Task: estimate the r²SCAN molecular dynamics result for the recoil ejection of Br from the surface of initially bare monoclinic HfO2(-111), then modified (O replaced by 2 Br: 3.1 per nm²) (primary knock-on atom Br in the topmost position, 1 Br–Hf bond to the slab, directed along the normal toward vacuum, 1.31 nm² cell, 0 K) (remark: not checked against measurements).
Answer: estimated outward kinetic energy E_k retained by the bromine atom after ejection by a recoil of 7.199 eV 2.36 eV